compound	space group	system	theory	remark	optical absorption edge taken at α = 1 μm⁻¹ [eV]
AcCuS₂	Pnma	gap: HSE06, wavelength: 589, thickness: 500	r²SCAN with independent particles and HSE06's gap, where absorption reaches 1 per μm	by direct transitions alone, 0.13 eV above the indirect gap	1.64
Cs₃Au₃Sb₂	R-3m	gap: HSE06, wavelength: 589, thickness: 500	r²SCAN+rVV10 with independent particles and HSE06's gap, where absorption reaches 1 per μm	by direct transitions alone, 0.17 eV above the indirect gap	1.87